First-principles data

* (0001) surface of β-Si$_3$N$_4$ terminated by NH$_2$ (6.0 nm⁻²) and NH (6.0 nm⁻²), etch step (*N)2(*NH)Si(CH3) + HF(g) → (*N)2SiF(CH3)···*NH2 (HF adding across the Si-N back bond (to *NH)), computational cell spanning 1.50 nm² in the surface plane: transition-state theory on HSE06-D3(BJ)//r2SCAN+rVV10 (remark: r2SCAN+rVV10 missed its lab check on barriers; a higher saddle may lie on the way) log10 of the rate of crossing the barrier in s⁻¹ (from the gas at 1 Torr, per free site, 250 °C) -6.3, log10 of the rate of crossing the barrier in s⁻¹ (from the gas at 1 Torr, per free site, 600 °C) -2.8, log10 of the rate constant of crossing the barrier in s⁻¹ (from the adsorbed state, 25 °C) -14.6, log10 of the rate constant of crossing the barrier in s⁻¹ (from the adsorbed state, 250 °C) -3.0, log10 of the rate constant of crossing the barrier in s⁻¹ (from the adsorbed state, 600 °C) 3.2
* Si(111), with one H on each top Si atom, etch step (*Si)GeHCl2 + HF(g) → *SiH + GeHCl2F(g) (HF breaking the last Ge-Si back bond), 1.15 nm² cell: transition-state theory on r2SCAN+rVV10 (remark: this method missed its lab check on barriers) log10 of the rate of crossing the barrier in s⁻¹ (from the gas at 1 Torr, per free site, 25 °C) -25.0, log10 of the rate of crossing the barrier in s⁻¹ (from the gas at 1 Torr, per free site, 250 °C) -13.1, log10 of the rate of crossing the barrier in s⁻¹ (from the gas at 1 Torr, per free site, 600 °C) -6.6, log10 of the rate constant of crossing the barrier in s⁻¹ (from the adsorbed state, 25 °C) -20.2, log10 of the rate constant of crossing the barrier in s⁻¹ (from the adsorbed state, 250 °C) -6.6, log10 of the rate constant of crossing the barrier in s⁻¹ (from the adsorbed state, 600 °C) 0.6
* SiO$_2$(101) surface in the α-cristobalite phase with a silanol number of 4.9 OH/nm² (single silanols), etch step (*O)2SiF2 + MeOH(g) → (*O)SiF2(OCH3) + *OH (MeOH breaking the Si-O back bond; once the site has reacted with 1 HF), computational cell spanning 1.63 nm² in the surface plane: transition-state theory on RPBE//r2SCAN+rVV10 (remark: r2SCAN+rVV10 missed its lab check on barriers; a higher saddle may lie on the way) log10 of the rate of crossing the barrier in s⁻¹ (from the gas at 1 Torr, per free site, 250 °C) -10.6, log10 of the rate of crossing the barrier in s⁻¹ (from the gas at 1 Torr, per free site, 600 °C) -5.9, log10 of the rate constant of crossing the barrier in s⁻¹ (from the adsorbed state, 25 °C) -13.8, log10 of the rate constant of crossing the barrier in s⁻¹ (from the adsorbed state, 250 °C) -3.0, log10 of the rate constant of crossing the barrier in s⁻¹ (from the adsorbed state, 600 °C) 2.8
* Cl-covered Ge(001)-2×1, reaction P(SiH3)3(g) + Cl* → P(SiH3)2* + SiH3Cl(g) (exchange with a surface group; the two bonds swap partners) at a surface Ge atom, 2.56 nm² cell: transition-state theory on ωB97M-V//r2SCAN+rVV10 with a CCSD(T) cluster correction (remark: not checked against measurements) log10 of the rate of crossing the barrier in s⁻¹ (from the gas at 1 Torr, per free site, 300 °C) -3.2, log10 of the rate of crossing the barrier in s⁻¹ (from the gas at 1 Torr, per free site, 400 °C) -2.9, log10 of the rate of crossing the barrier in s⁻¹ (from the gas at 1 Torr, per free site, 500 °C) -2.7, log10 of the rate constant of crossing the barrier in s⁻¹ (from the adsorbed state, 300 °C) 5.6, log10 of the rate constant of crossing the barrier in s⁻¹ (from the adsorbed state, 400 °C) 6.4, log10 of the rate constant of crossing the barrier in s⁻¹ (from the adsorbed state, 500 °C) 7.0
* hydrogen-passivated (2×1) reconstruction of the silicon (001) surface, outside the reaction site, reaction SiHCl3(g) → SiCl3* + H* (dissociative adsorption) at the two atoms of one dimer (bare Ge and bare Ge), cell cross-section 2.36 nm² parallel to the surface: transition-state theory on r2SCAN+rVV10 (remark: this method missed its lab check on barriers) log10 of the rate of crossing the barrier in s⁻¹ (from the gas at 1 Torr, per free site, 400 °C) -0.4, log10 of the rate of crossing the barrier in s⁻¹ (from the gas at 1 Torr, per free site, 600 °C) 0.0, log10 of the rate of crossing the barrier in s⁻¹ (from the gas at 1 Torr, per free site, 800 °C) 0.3, log10 of the rate of crossing the barrier in s⁻¹ (from the gas at 1 Torr, per free site, 1000 °C) 0.6, log10 of the rate constant of crossing the barrier in s⁻¹ (from the adsorbed state, 400 °C) 8.3, log10 of the rate constant of crossing the barrier in s⁻¹ (from the adsorbed state, 600 °C) 9.1
* bare Si$_{0.25}$Ge$_{0.75}$(001)-2×1 surface, reaction PH3(g) → PH2* + H* (dissociative adsorption) at the two atoms of one dimer (bare Si and bare Si), cell cross-section 2.51 nm² parallel to the surface: transition-state theory on RPBE//r2SCAN+rVV10 (remark: r2SCAN+rVV10 missed its lab check on barriers; one random arrangement of the alloy) log10 of the rate of crossing the barrier in s⁻¹ (from the gas at 1 Torr, per free site, 400 °C) 1.7, log10 of the rate of crossing the barrier in s⁻¹ (from the gas at 1 Torr, per free site, 500 °C) 1.8, log10 of the rate constant of crossing the barrier in s⁻¹ (from the adsorbed state, 300 °C) 6.9, log10 of the rate constant of crossing the barrier in s⁻¹ (from the adsorbed state, 400 °C) 7.8, log10 of the rate constant of crossing the barrier in s⁻¹ (from the adsorbed state, 500 °C) 8.4
* otherwise H-covered 4H-SiC(0001) with bilayer steps, reaction SiCl3CH3(g) → SiCl2CH3* + Cl* (dissociative adsorption; SiCl2CH3 goes to the C atom and Cl to the Si atom) at an atom of a step's edge and a top atom bonded to it (bare C and bare Si), 2.62 nm² cell: transition-state theory on ωB97M-V//r2SCAN+rVV10 (remark: r2SCAN+rVV10 missed its lab check on barriers) log10 of the rate of crossing the barrier in s⁻¹ (from the gas at 1 Torr, per free site, 1100 °C) 1.7, log10 of the rate of crossing the barrier in s⁻¹ (from the gas at 1 Torr, per free site, 1350 °C) 1.6, log10 of the rate of crossing the barrier in s⁻¹ (from the gas at 1 Torr, per free site, 1600 °C) 1.5, log10 of the rate constant of crossing the barrier in s⁻¹ (from the adsorbed state, 1100 °C) 10.4, log10 of the rate constant of crossing the barrier in s⁻¹ (from the adsorbed state, 1350 °C) 10.6, log10 of the rate constant of crossing the barrier in s⁻¹ (from the adsorbed state, 1600 °C) 10.8